Calculated properties

compound & symmetry & functional & bulk modulus [GPa] \\
\hline
As1 La8 P3 Se4 & R$\bar{3}$m, #166 & r2SCAN+rVV10 & 76 \\
Cr1 I1 O6 Rb1 & C2, #5 & r²SCAN & 58 \\